First-principles data

crystal, case, functional, remark, "ΔE_coads, both molecules before reaction, negative if bound [eV]", reaction energy from separated reactants to separated products [eV], net energy change from isolated reactants to isolated products at the most favorable site examined [eV], "reaction energy ΔEr before product desorption, referenced to the separated reactants [eV]", desorption energy of both gaseous products [eV]
β-phase Si₃N₄(0001) at coverages of 6.0 NH₂ nm⁻² and 6.0 NH nm⁻², "reaction N-SiH(NMe2)2* + NH3 + NH3 → N-SiH(NH2)(NMe2)* + HNMe2 + NH3 (co-reactant's ligand exchange; following N-H* + SiH(NMe2)3 → N-SiH(NMe2)2* + HNMe2; the grafted Si is bonded to one NH of the surface), cell area 1.50 nm²", HSE06-D3(BJ)//r²SCAN+rVV10, not checked against measurements, -0.68, 0.27, 0.07, -0.46, 0.73